When C15 ZrMo2 is calculated with r2SCAN with spin–orbit coupling + Boltzmann transport (remark: the same calculation in r2SCAN missed its lab check), the resistivity due to electron-phonon scattering at 295 K is 12.9 uOhm cm, the resistivity due to electron-phonon scattering at 373 K is 16.7 uOhm cm and the resistivity due to electron-phonon scattering at 673 K is 31.2 uOhm cm. When CH2CHCHCH2-covered Ru(10-15) (1.35 nm² cell) is calculated with RPBE//rev-vdW-DF2, the adsorption energy per adsorbate averaged over the adlayer, 0.7 per square nanometre, negative if bound is -2.03 eV, the adsorption energy per adsorbate averaged over the adlayer, 1.5 per square nanometre, negative if bound is -1.86 eV, the adsorption energy per adsorbate averaged over the adlayer, 2.2 per square nanometre, negative if bound is -1.44 eV, the adsorption energy per adsorbate averaged over the adlayer, 3.0 per square nanometre, negative if bound is -1.02 eV, the adsorption energy per adsorbate averaged over the adlayer, 3.7 per square nanometre, negative if bound is -0.65 eV and the adsorption energy per adsorbate averaged over the adlayer, 4.4 per square nanometre, negative if bound is -0.26 eV. When a S substitutional on N (S_N) in α-gallium nitride (charge +1) is calculated with r2SCAN meta-GGA, the minimum principal value of the onsite force-constant tensor Φ_ii of the sulfur atom is 16.4 eV/Å², the middle eigenvalue of the on-site force-constant matrix of S is 16.4 eV/Å² and the on-site spring constant k_max of sulfur in the direction of greatest stiffness is 16.6 eV/Å². When the reaction (MeCp)* → cyclo[C(CH2)CHCHCHCH]* + H* on Pt(111) is calculated with RPBE//rev-vdW-DF2, the activation energy from the adsorbed reactant is 0.94 eV. When the reaction 2 Ni(iPr-dad)2(g) + SiCl4(g) + 2 H2(g) → Ni2Si(s) + 4 iPr-dad(g) + 4 HCl(g) (iPr-dad: 1,4-diisopropyl-1,4-diazabutadiene) is calculated with ωB97M-V with measured sublimation enthalpies and rev-vdW-DF2's formation energy of the solid (remark: this method missed its lab check), the enthalpy of reaction at 298 K is 1.68 eV. We ran HSE06-D3//r2SCAN+rVV10 on AlEt3 adsorbed on amorphous SiO2 with 4.1 OH per nm² (coverage 0.69 per nm², intact) (remark: the same calculation in r2SCAN+rVV10 missed its lab check; one small patch, and a learned potential made the glass; counts from the monomer, though the vapour can be largely dimers; the surface is metastable, as it has a lower form; at best metastable, as a reacted form is lower in r2SCAN+rVV10) and found that its ΔE_ads (negative means binding) is -1.23 eV. When the saddle point for the gas-phase OsO4 + HCHO → OsO2(HCOO)(OH) addition (singlet path) is calculated with ωB97X-D3(BJ), the H···C separation in the bond undergoing cleavage is 1.30 angstrom, the MBO of the breaking H–C bond is 0.55, the interatomic distance R(H-O) of the incipient bond is 1.29 angstrom, the MBO(H···O) for the bond being formed is 0.40, the interatomic distance R(C-O) of the incipient bond is 2.03 angstrom and the MBO(C···O) for the bond being formed is 0.28. We ran HSE06 on r2SCAN+rVV10 geometries on polar orthorhombic ZrO2 (space group 29) with cation-site La at 6.25% and compensating O vacancies on 1.56% of the O sublattice (stress-free, one quasi-random Zr30La2O63 cell, uniform polarization reversal with oxygen crossing the cation planes, through Pbcm) and found that its calculated band gap (at the transition state) is 4.84 eV.